Calculated properties

Q: What does DFT-HSE06 give for Cu3Ga4PS6 (R3)?
A: The calculated band gap is 2.3 eV.

Task: estimate the DFT-HSE06 result for Sr3B2N4 (No. 221).
Answer: calculated band gap 3.0 eV